CaBi (space group P63/mmc, No. 194)
functional: rev-vdW-DF2
formation energy from the elements: -0.82 eV per atom